First-principles data

Compound; System; Method; Remark; Result
Au(111) surface carrying 3.4 adsorbed fluorine atoms per nm², with no termination before adsorption; removal of one surface atom as AuF3(g), cell area 0.87 nm²; r2SCAN+rVV10; "not checked against measurements; an upper bound"; removal energy at the easiest site found, with any ligands taken from the surface 4.62 eV
Sn_Ga defect near the interface between amorphous HfO2 and the amorphous InGaZnO4 beneath it; z = 2.4 Å into amorphous InGaZnO4, with z = 0 at interface 2; r2SCAN meta-GGA; "one site in one model; shallow levels aren't counted"; equilibrium charge state over the entire bandgap of amorphous InGaZnO4 1 e
gaseous CrI2; name: chromium diiodide; binary-encounter-Bethe (BEB) theory on G0W0 levels//ωB97X-D3(BJ); not checked against measurements; "electron-impact total ionization cross section (TICS) at 70 eV 14.5 Å²; electron-impact total ionization cross section (TICS) at 100 eV 13.5 Å²; electron-impact total ionization cross section (TICS) at 200 eV 10.2 Å²; electron-impact total ionization cross section (TICS) at 500 eV 5.87 Å²; electron-impact total ionization cross section (TICS) at 1000 eV 3.53 Å²"
amorphous Ga-Zn oxide (Ga:Zn = 1:5); "Zn atom (bonded to 4 O; 3.77 Å from the defect) at interstitial H (charge -1; as H on metal; nearest metals Zn at 1.6 Å, Zn at 1.8 Å, Zn at 3.0 Å, Zn at 3.0 Å and Zn at 3.2 Å)"; HSE06 on r2SCAN geometries; "such values missed their lab check; a learned potential made the glass; usually not the lowest form at this charge"; C_Q (e²qQ/h) of ⁶⁷Zn -17.4 MHz